First-principles data

crystal & system & theory & remark & reaction energy for H$_{2}$S(g) → S(absorbed) + H$_{2}$(g) (negative if exothermic) [eV] & ΔE vs. S(ads) [eV] \\
\hline
S absorbed interstitially just under the (111) surface of Mo & 1.9 S atoms/nm², most stable site 2.15 to 4.3 Å deep & rev-vdW-DF2 & this method missed its lab check on pure metals; metastable, as a structure with a displaced host atom lies over 1 eV lower & 3.20 & 5.99 \\